Computed values

Calculations on germanium carbide (GeC) (Pm) (uniaxially strained by -1% along [100]) with PBE yield a D(E) averaged from about 0.2 eV below to about 0.2 eV above EF of 0.232 states/eV per atom. Calculations on In2GaAlO6 (Cm) (+0.8% uniaxial strain along [010]) with PET-OMAD-S+D3(BJ) (machine-learned potential) yield an average volume per atom of 11.4 Å³ per atom. With PBE0, we obtain for InAlSb2 (P-4m2) (ε = +1% along [100], all other strain components zero) a calculated direct band gap of 1.833 eV. With LDA, we obtain for smithsonite (ZnCO3) (R-3c) an electron effective mass of 0.68 mₑ. Calculations on lonsdaleite-type tin with AM05 (remark: doubtful) yield a D(E) averaged from about 0.2 eV below to about 0.2 eV above EF of 0.033 states/eV per atom. With WC, we obtain for Sc5In2N7 (R-3m) an electron effective mass of 0.47 mₑ. Calculations on SnGe2SiO8 (P2/m) (-0.5% biaxial strain in the (001) plane) with PBEsol yield an E(ε) − E(0) of 0.600 meV per atom and an average in-plane normal stress (+ tensile, − compressive) of -1.729 GPa. Calculations on NiPdSi (F-43m) with PET-OMat-S (machine-learned potential) yield a ΔHf of -0.47 eV/atom. With PBE, we obtain for In4GaSb5 (R3m) (at 3 gigapascals) an average volume per atom of 32.9 Å³ per atom. With r²SCAN, we obtain for IrCoNiAl (F-43m) a calculated energy band gap of 0.00 eV. Calculations on monoclinic silver carbonate ((100) in-plane biaxial strain of +1.5%) with HSE06@PBE yield a calculated energy band gap of 1.78 eV. When unstrained Ag2CO3 (monoclinic, P21/m) is measured, the band gap is 2.5 eV. Calculations on Ga3InSb4 (Cm) with MACE-MPA-0 (machine-learned potential) yield a G_Hill of 23.98 GPa and an E_Hill of 61.40 GPa. Calculations on GeSi2O6 (C2) with PBE (remark: doubtful) yield a reciprocal of the direction-averaged inverse hole effective mass of 3.442 mₑ. Calculations on Ge2Ga2S5 (P-3m1) with LDA (remark: doubtful: it includes the strain energy of another functional's geometry) yield a ΔHf of -0.52 eV/atom. Calculations on TlGaSeTe (P6_3mc) with r2SCAN+D3(BJ) (remark: doubtful) yield a D(E) averaged from about 0.2 eV below to about 0.2 eV above EF of 0.049 states/eV per atom. With r²SCAN, we obtain for NaLiTaNbO6 (R3) ((0001) in-plane biaxial strain of +1.5%) a calculated energy band gap of 3.42 eV.